| crystal | symmetry | functional | result |
|---|---|---|---|
| Li<sub>3</sub>ErAs<sub>2</sub> | P-3m1 | DFT (r2SCAN) | formation energy per atom -1.15 eV per atom |
| Y<sub>3</sub>RhGa<sub>3</sub> | C2/m | DFT (r2SCAN) | worst-axis resistivity scaling figure of merit ρ<sub>0</sub> × λ 64.3 ×10⁻¹⁶ Ω m² |